1. initially bare Si(111), with adatoms and rest atoms (2×2), after adsorbing 11.7 I per nm², reaction HI(g) → I(surface) + 1/2 H2(g), 1.53 nm² cell: r2SCAN+rVV10 (remark: this method missed its lab check on metals; a rebuilt layer, which a real surface needn't reach) mean reaction energy (from zero up to this coverage) -1.11 eV
2. Ge(110), with one H on each top Ge atom, after replacing 8.8 H per nm² by Cl, reaction H(surface) + 1/2 Cl2(g) → Cl(surface) + 1/2 H2(g), 1.36 nm² cell: rev-vdW-DF2//r2SCAN+rVV10 (remark: r2SCAN+rVV10 missed its lab check on metals) mean reaction energy (from zero up to this coverage) -1.35 eV
3. ruthenium (10-10) surface, bare before adsorption, with 6.5 × 10¹⁴ Cl atoms/cm² adsorbed, reaction 1/2 Cl2(g) → Cl(surface), 0.92 nm² surface cell: rev-vdW-DF2//r2SCAN+rVV10 (remark: r2SCAN+rVV10 missed its lab check; r2SCAN+rVV10's magnetism here may be an artefact) mean reaction energy (from zero up to this coverage) -2.46 eV, mean reaction energy (from 4.4 per nm² up to this coverage) -2.09 eV
4. H-capped 4H-SiC(000-1) with 3.1 H per nm² swapped for Cl (one H on every top C before exchange), reaction H(surface) + HCl(g) → Cl(surface) + H2(g), 0.98 nm² surface cell: RPBE//r2SCAN+rVV10 (remark: r2SCAN+rVV10 missed its lab check on metals; on the hexagonally stacked one of this polytype's two terraces) mean reaction energy (from zero up to this coverage) 0.99 eV, mean reaction energy (from 1.0 per nm² up to this coverage) 1.01 eV
5. iridium (100) surface, bare before adsorption, with 27.2 × 10¹⁴ F atoms/cm² adsorbed, reaction HF(g) → F(surface) + 1/2 H2(g), 1.18 nm² surface cell: r2SCAN+rVV10 (remark: this method missed its lab check; a rebuilt layer, which a real surface needn't reach) mean reaction energy (from zero up to this coverage) 0.51 eV
6. palladium (111) surface, bare before adsorption, with 1.3 × 10¹⁴ Br atoms/cm² adsorbed, reaction Br(g) → Br(surface), 0.79 nm² surface cell: rev-vdW-DF2//r2SCAN+rVV10 (remark: r2SCAN+rVV10 missed its lab check; its electronic state is in doubt; r2SCAN+rVV10's magnetism here may be an artefact) mean reaction energy (from zero up to this coverage) -3.12 eV